Calculated properties

Formula & Symmetry & Theory & Mean Bader basin volume (Sm) [Å³] & Mean Bader basin volume (In) [Å³] & Mean Bader basin volume (N) [Å³] \\
\hline
Sm3InN & Pm-3m & r2SCAN & 21.1 & 41.9 & 14.9 \\